SrHfPt [P4/nmm]; DFT (r2SCAN); calculated band-gap energy 0.00 eV
12H-cadmium(II) iodide [P-3m1], 2D sheet, number of layers: 1; N12 (remark: doubtful: it includes the strain energy of another functional's geometry); formation energy from the elements -0.57 eV/atom
AuSnAs [P1]; DFT (r2SCAN); calculated gap between the highest occupied and lowest unoccupied levels 0.155 eV
orthorhombic LaTiO3 [Pnma], H substituting for O (4-fold site), 1 in 24; DFT (LDA) (remark: doubtful: it includes the strain energy of another functional's geometry); substitution energy E_sub 5.52 eV
Ta2PtPd4 (100) [C2/m], slab thickness = 8.9 Å; SOGGA; work function Φ 4.52 eV
YNi4ZnSn2 (11-20) [R-3m], slab thickness = 4.2 Å; r²SCAN+rVV10; work function Φ 4.36 eV
TaW2Mo5 [I4/mmm], neutral W vacancy defect (Vac_{W}), calculated in a cell of 32 atoms; DFT (r2SCAN); average outward breathing displacement of the defect's nearest neighbours -0.014 Å; maximum host-atom displacement Δr_max 0.028 Å
Pt2AuZn7 [P3m1]; hybrid DFT (HSE06) (remark: doubtful: it includes the strain energy of another functional's geometry); formation energy from the elements -0.33 eV/atom
Mg2Rh5NiB2 [P4/mbm], neutral Mg vacancy defect (Vac_{Mg}), calculated in a cell of 40 atoms; DFT (r2SCAN) (remark: doubtful); net magnetic moment of the simulation cell (spin only) 5.445 μB; maximum spin magnetic moment on a single atom 0.978 μB
BaPtGa2 [R-3m]; DFT (r2SCAN); mean density of states in a window of roughly ±0.2 eV centred on EF 0.750 states/eV per atom; mean Fermi velocity ⟨vF⟩ 4.641 10⁵ m/s
ordered Mg0.5Zn0.5Ga2O4 [C2/m], Si substitutional on Ga (Si_{Ga}) (4-fold site), 1 of 8 replaced; BLYP+D3(BJ) (remark: doubtful: it includes the strain energy of another functional's geometry); substitution energy E_sub -0.64 eV
211 MAX phase Nb2AlC, As substitutional on Nb (As_{Nb}), 1 of 16 replaced; DFT (r2SCAN); substitution energy E_sub 4.34 eV